When a Fe(i) center in zinc-blende ZnSe (defect charge +1, spin moment 3 μ_B, concentration 1·10²⁰ cm⁻³, neglecting scattering by free electrons and holes) is calculated with r²SCAN + T-matrix and Boltzmann transport (remark: this method missed its lab check on dopants that give free carriers; the defect's scattering is probably a little low; leaves out scattering by the defect's spin or reorientation), the 200 K lattice thermal conductivity is 19.1 W/(m·K), the 400 K lattice thermal conductivity is 10.2 W/(m·K) and the 600 K lattice thermal conductivity is 6.74 W/(m·K).